First-principles data

r2SCAN predicts that the Zn-Ga compound Zn3Ga4 in R-3 has a real part of the relative permittivity at 633 nm of -52 and an imaginary dielectric function ε2(633 nm) of 15.